Compound & Symmetry & Functional & Result \\
\hline
K2InBiI4Br2 & P1 & HSE06 & ρ 3.915 g/cm^3; mean nearest-neighbour distance 3.088 angstrom; unit-cell edge length a 8.314 angstrom; cell parameter along the b axis 8.396 angstrom; lattice parameter c 8.725 angstrom; mean separation ⟨d⟩ between bromine and its 4 closest neighbors 3.261 angstrom \\
NaScGeBr3Cl3 & P1 & r2SCAN & ρ 3.201 g/cm^3; mean nearest-neighbour distance 2.596 angstrom; unit-cell edge length a 6.304 angstrom; cell parameter along the b axis 6.781 angstrom; lattice parameter c 6.799 angstrom; avg. NN distance at the Na site (6 neighbors) 2.947 angstrom \\